Simulation summary

Ru (P63/mmc), Ti on Ru's site at the I2 stacking fault on (0001) by r²SCAN (remark: this method missed its lab check) → Δγ per 1% of sites (dilute random solution estimate) -14.2 mJ/m²
Al (aluminum) (No. 225), S_Al at the (111) intrinsic stacking fault by r²SCAN (VASP) (remark: this method missed its lab check; a lower structure may be missing) → Δγ per 1% of sites (dilute random solution estimate) -23.7 mJ/m²
Au (gold) (No. 225), Rh_Au at the (111) intrinsic stacking fault by r²SCAN (remark: this method missed its lab check) → Δγ per 1% of sites (dilute random solution estimate) 5.4 mJ/m²
Rh (Fm-3m), In on Rh's site at the coherent twin boundary on (111) by r²SCAN (remark: this method missed its lab check) → Δγ per 1% of sites (dilute random solution estimate) -3.6 mJ/m²
Ag (Fm-3m), Au on Ag's site at the intrinsic stacking fault on (111) by r²SCAN (VASP) (remark: this method missed its lab check; no larger than its uncertainty) → Δγ per 1% of sites (dilute random solution estimate) 0.3 mJ/m²
Cu (Fm-3m), Au on Cu's site at the extrinsic stacking fault on (111) by r²SCAN (remark: this method missed its lab check) → Δγ per 1% of sites (dilute random solution estimate) -0.3 mJ/m²
Pt (Fm-3m), Zr on Pt's site at the intrinsic stacking fault on (111) by r²SCAN (remark: this method missed its lab check) → Δγ per 1% of sites (dilute random solution estimate) -12.4 mJ/m²
GaAs (gallium arsenide) (No. 216), Bi_As at the (111) intrinsic stacking fault, net charge 0 e by r²SCAN (VASP) (remark: not checked against measurements; no larger than its uncertainty) → change in the fault energy per 1% of sites (of the As sites, estimated for a dilute random solution) -0.1 mJ/m²